[PBEsol on HSE06 geometries] (001)Ge/HfO₂ structure, Ge dangling bond (backed by three Ge) with added F (charge 0; 0.1 Å into the amorphous HfO2 from the interface; nearest its centre are F at 0.9 Å, Ge at 0.9 Å and Ge at 2.6 Å) in a stack (remark: atoms' shifts narrowly missed their lab check; one small model of the interface; includes a wider rearrangement of the stack; atoms move off their sites): defect-induced Ge 2p BE shift in the initial-state approximation (one atom, 0.9 Å from the defect center) = 0.12 eV, defect-induced Ge 2p BE shift in the initial-state approximation (one atom, 2.6 Å from the defect center) = -0.16 eV, defect-induced Ge 2p BE shift in the initial-state approximation (one atom, 2.7 Å from the defect center) = -0.22 eV, defect-induced Ge 2p BE shift in the initial-state approximation (one atom, 2.9 Å from the defect center) = -0.20 eV, defect-induced O 1s BE shift in the initial-state approximation (one atom, 3.1 Å from the defect center) = 0.12 eV, defect-induced O 1s BE shift without final-state effects (one atom 3.2 Å from the defect center, lower signed value of the 2 site types there) = -0.18 eV